## zincblende ZnTe, temperature: 900, bands: hse06, doping: 20
Boltzmann transport at a constant relaxation time (r2SCAN's bands fitted to HSE06's, with spin-orbit coupling) results
constant-relaxation-time thermoelectric power for 10²⁰ holes/cm³ at 900 K: 218 μV/K
conductivity effective mass at a hole concentration of 10²⁰ cm⁻³ and 900 K: 0.53 m₀
N_v*K* for holes (p = 10²⁰ cm⁻³, T = 900 K): 1.9
p-type PF_max (900 K, τ = 10 fs): 30.8 μW/(cm K²)
doping-optimized p-type power factor along the most favorable axis at 900 K for a 10 fs scattering time: 30.8 μW/(cm K²)
peak σS² along the most favourable axis relative to σS² along the least favourable axis at equal p-type doping (900 K): 1.0